Calculated properties

At the HSE06@PBE level, hexagonal lithium arsenide (P6₃/mmc) shows a calculated band gap of 1.25 eV.

According to DFT (PBEsol), trigonal copper indium diselenide (P3m1) (+1% (0001) biaxial strain) has a lowest optical phonon at the zone centre (negative if imaginary) of 29.99 cm⁻¹.